Simulation summary

With HSE06, we obtain for Nb4SiGeC2 [P-6m2] (remark: doubtful: it includes the strain energy of another functional's geometry) a heat of formation of -0.68 eV/atom.